| Crystal | System | Functional | Remark | Length of the new H-Al bond in the product [Å] |
|---|---|---|---|---|
| a-Al2O3 with an OH site density of 7.2 sites/nm² | reaction C2H5O* + H2 → C2H6O + H* at a full inhibitor layer of iodoethane (bound by EtI + H* → C2H5* + HI; 4.5 per nm²), 1.11 nm² cell | r²SCAN+rVV10 | one patch of a glass that a learned potential made; the slab has a lower form | 1.75 |